RuFe5Pt2 in Cmmm / PBE / lattice constant a: 7.405 Å / lattice constant b: 7.540 Å / lattice constant c: 3.754 Å / density: 12.21 g/cm³ / mean distance to the nearest neighbour: 2.625 Å